{"compound": "H-terminated Si(100)-(2×1) with one H per dimer atom", "system": "reaction Si-H* + Ge(NMe2)4 → Si-Ge(NMe2)3* + HNMe2 (ligand exchange on a hydrogen-ended surface), computational cell spanning 1.18 nm^2", "method": "rev-vdW-DF2//r2SCAN+rVV10", "remark": "not checked against measurements", "E_ads before reaction (negative = bound) [eV]": -0.66, "reaction energy with reactants and products at infinite separation [eV]": -0.81, "reaction energy ΔEr before product desorption, referenced to the separated reactants [eV]": -1.16, "ΔE for desorption of the volatile product [eV]": 0.35}
{"compound": "bare Ge(100) p(2×2) surface with tilted dimers", "system": "N atom (in C4H10N; bonded to 2 C, and to Ge of the surface) of the adsorbed product of the step SiH2(NEt2)2 → SiH2(NEt2)* + NEt2*, adsorbed at an areal density of 0.78/nm²", "method": "HSE06 ΔSCF on r2SCAN+rVV10 geometries", "remark": "its lab check passed, but had no case like this; the product may have lower forms", "EB(N 1s) (adsorbate-free surface E_vac = 0, calibrated to one experimental line) [eV]": 402.43}
{"compound": "amorphous multicomponent oxide with In, Ga and Zn cations in a mole ratio of 3:2:1", "system": "In atom (bonded to 5 O; 3.57 Å from the defect) at interstitial H (charge -1; as a hydroxyl; nearest metals Zn at 2.2 Å, Zn at 2.4 Å, Zn at 2.5 Å, In at 3.0 Å and In at 3.1 Å)", "method": "r2SCAN", "remark": "such values missed their lab check, which had only other elements; a learned potential made the glass; the structure isn't a minimum in HSE06; it may ionize in a larger cell; metals trap two of the electrons, and in HSE06 such forms are almost never as stable as charge +1", "¹¹⁵In quadrupolar coupling constant C_Q [MHz]": -117, "ηQ": 0.82}
{"compound": "wurtzite gallium nitride", "space_group": "P6_3mc, hexagonal", "system": "complex formed by Ca on the Ga site and a Ga interstitial (Ca_Ga–Ga_i), charge 0, atom: N with 3 Ga at 1.89 Å and 1 Ca at 2.21 Å, 2.2 Å from the defect", "method": "HSE06 ΔSCF on r2SCAN geometries", "remark": "such values missed their lab check", "N 1s core-level shift relative to the perfect crystal [eV]": -0.94}